trigonal Ag1 Ba1 Fe1 Na1 O8 V2 (space group #156), +2% biaxial strain in the (0001) plane
functional: HSE
E_strain: 5.542 meV atom⁻¹
average in-plane stress (tensile positive): 3.444 GPa

trigonal Ca2 F2 Te1 (space group #164), -0.5% biaxial strain in the (11-20) plane
functional: MACE-MPA-0 (machine-learned potential)
E_strain: 0.300 meV atom⁻¹
average in-plane stress (tensile positive): -0.455 GPa